First-principles data

* PrAlO3 crystallized in a perovskite lattice, stress-free, space group R-3c, pseudocubic axes a ≤ b ≤ c, single domain at 0 K and fixed strain: LDA zero-frequency relative permittivity along a 22.6, static dielectric constant along b 22.7, static dielectric constant along c 22.7
* gaseous CS2, name: carbon disulfide: PBE0-D3(BJ)//ωB97X-D3(BJ) VIE 10.03 eV, adiabatic ionisation potential (AIP) 10.00 eV
* AlMe2Cl adsorbed on bare Ge(100), with buckled dimers (p(2×2)), coverage 0.78 per nm², reacted: split into AlCH3Cl (on Ge) and CH3 (on Ge), 1 Al-C bond opened: RPBE-D3//r²SCAN+rVV10 (remark: the same calculation in r2SCAN+rVV10 missed its lab check; counts from the monomer, though the vapour can be largely dimers; other products may be lower) ΔE_ads, reactive, from the gas phase (exothermic < 0) -1.45 eV
* perovskite-phase SrTiO3 with Zr occupying 3 of the Ti sites in 8 formula units, one quasi-random cell, stress-free, space group P1, pseudocubic axes a ≤ b ≤ c: LDA (remark: not checked against measurements) a-axis length 3.923 Å, unit-cell dimension b 3.925 Å, c-axis length 3.952 Å, cell volume per formula unit 60.86 Å3, average cation–anion–cation bond angle between linked octahedra 163.3 degrees, largest departure of a unit-cell angle from 90° 0.2 degrees
* reaction AlOCl2(g) + e⁻ → AlOCl⁺(g) + Cl⁻(g) + e⁻: B2GP-PLYP-D3(BJ)//ωB97X-D3(BJ) (remark: not checked against measurements) thermodynamic threshold (T = 0 K) 9.61 eV
* an adlayer of NH3 on Ni/Si-terminated NiSi(111), 1.16 nm² cell: RPBE//rev-vdW-DF2 (remark: not checked against measurements) mean adsorption energy per adsorbate at 0.9 per nm² (negative values mean binding) -0.72 eV
* Ca2In (space group Pnma, no. 62), r2SCAN structure, axes b < a < c: r²SCAN+SOC G/A (ballistic) across (111) 0.173 ×10¹⁵ S/m²
* C vacancy with 4 N in place of 4 Si beside it near the interface of SiO2 on the polar faces of 4H-SiC, 3.8 Å into the 4H-SiC from interface 1, the Si face, (0001), of 4H-SiC against SiO2: HISS (remark: one site in one model; includes a wider rearrangement of the stack; not checked against measurements) passivation reaction energy (negative if exothermic) exchanging atoms with N2 molecules and Si (Fermi level at mid-gap of 4H-SiC) 7.99 eV
* amorphous SiO2 with one added Tl atom, charge 0, mean over cells' lowest sites: r2SCAN (remark: a learned potential made the glass) q_Bader(Tl) 0.14 e, spin moment of the whole cell (N↑ − N↓) 1 Bohr magnetons
* gas-phase reaction VHCl3 → VCl3 + H: a collision-limit estimate on r²SCAN-D4//PBE0-D3(BJ) (remark: not checked against measurements) upper limit of log10 k∞ (k∞ in s⁻¹) at 200 °C -5.4, upper limit of log10 k∞ (k∞ in s⁻¹) at 300 °C -1.6, upper limit of log10 k∞ (k∞ in s⁻¹) at 400 °C 1.0
* Al-site Cl at the [1-10] symmetric tilt Σ3 (111) grain boundary in CsCl-type IrAl, one solute atom per 0.62 nm²: PBEsol (remark: not checked against measurements) segregation energy at the most stable site, relative to a substitutional site in bulk IrAl (negative = favorable segregation) -1.61 eV
* reaction Al(C2H5)(EtCp)* → Al(EtCp)* + C2H5* on Al/Co-terminated CoAl(110): rev-vdW-DF2 (remark: this method missed its lab check; the program warned about an electronic state) activation energy from the adsorbed reactant 1.24 eV